{"formula": "chalcopyrite BeSiAs2", "sg": "I-42d", "case": "(110) surface, 15.1 Å film", "xc": "LAK", "electron affinity χ [eV]": 4.64}
{"formula": "GeSb2Se2Te2", "sg": "Cm", "case": "sheet, 1 layer", "xc": "DFT-PBE", "remark": "doubtful", "electron affinity χ [eV]": 5.31}
{"formula": "HfSiC₂(112̄0)", "sg": "R3m", "case": "film thickness 6.6 Å", "xc": "DFT-r2SCAN", "electron affinity χ [eV]": 2.79}
{"formula": "AlGaMgO₄(112̄0)", "sg": "R3m", "case": "film thickness 6.3 Å", "xc": "DFT-PBEsol", "electron affinity χ [eV]": 3.61}
{"formula": "wurtzite InSb(101̄0)", "case": "film thickness 8.1 Å", "xc": "DFT-PBE", "electron affinity χ [eV]": 3.90, "measured": "InSb (F-43m): electron affinity 4.59 eV (300 K)"}
{"formula": "Li₃Al₂GaO₆(010)", "sg": "C2/m", "case": "film thickness 12.8 Å", "xc": "DFT-PBEsol", "electron affinity χ [eV]": 2.53}
{"formula": "HgZn₃S₄(010)", "sg": "Cm", "case": "film thickness 5.9 Å", "xc": "PBEsol+D3(BJ)", "electron affinity χ [eV]": 3.53}
{"formula": "Hg₂SeTe(112̄0)", "sg": "P3m1", "case": "film thickness 8.9 Å", "xc": "DFT-PBEsol", "electron affinity χ [eV]": 4.46}
{"formula": "GeSiO₄(110)", "sg": "C222₁", "case": "film thickness 10.2 Å", "xc": "DFT (LDA)", "electron affinity χ [eV]": 4.90}
{"formula": "zinc-blende AlAs", "sg": "F-43m", "case": "(110) surface, 14.1 Å film", "xc": "PBE+D3", "electron affinity χ [eV]": 4.39, "measured": "AlAs (zincblende, F-43m): electron affinity 3.5 eV (298 K)"}
{"formula": "BiSbSe₃", "case": "two-dimensional (2D) nanosheet", "xc": "WC", "electron affinity χ [eV]": 5.10}
{"formula": "Al₂NP(112̄0)", "sg": "P3m1", "case": "film thickness 8.7 Å", "xc": "r2SCAN+D4", "electron affinity χ [eV]": 3.75}
{"formula": "ilmenite KSbO₃(112̄0)", "case": "film thickness 11.0 Å", "xc": "PBE+D3(BJ)", "electron affinity χ [eV]": 3.92}
{"formula": "wurtzite SiC(101̄0)", "case": "13.3 Å film with H-terminated surfaces", "xc": "DFT-PBEsol", "electron affinity χ [eV]": 2.45}
{"formula": "Li₂BiNbO₆(112̄0)", "sg": "R3̄", "case": "film thickness 10.3 Å", "xc": "HSE06@PBE", "electron affinity χ [eV]": 5.84}
{"formula": "tetragonal SiS₂(110)", "sg": "I4̄2d", "case": "film thickness 10.0 Å", "xc": "DFT-PBE", "electron affinity χ [eV]": 4.30}
{"formula": "Ga₂CS(112̄0)", "sg": "R3m", "case": "film thickness 10.5 Å", "xc": "DFT-PBEsol", "electron affinity χ [eV]": 4.11}
{"formula": "cotunnite-type SrH2", "sg": "Pnma", "case": "(001) surface, 10.8 Å film", "xc": "optB88-vdW", "electron affinity χ [eV]": 1.50}
{"formula": "WMoSe₄", "sg": "C2/m", "case": "two-dimensional (2D) nanosheet, thickness of 3 layers", "xc": "optB88-vdW", "electron affinity χ [eV]": 4.21}
{"formula": "α-LiGaO₂(112̄0)", "sg": "R3̄m", "case": "film thickness 4.3 Å", "xc": "DFT-PBEsol", "electron affinity χ [eV]": 3.34}
{"formula": "Hf2PS2Cl", "sg": "Pm", "case": "sheet, 1 layer", "xc": "rev-vdW-DF2", "remark": "doubtful", "electron affinity χ [eV]": 5.30}
{"formula": "In₃P₂Sb(010)", "sg": "Imm2", "case": "film thickness 12.9 Å", "xc": "AM05", "electron affinity χ [eV]": 3.85}
{"formula": "MoSe₂", "case": "two-dimensional (2D) nanosheet", "xc": "DFT-PBEsol", "electron affinity χ [eV]": 3.78}
{"formula": "In3GaP4", "sg": "Cm", "case": "(010) surface, 4.1 Å film", "xc": "DFT-r2SCAN", "electron affinity χ [eV]": 3.58}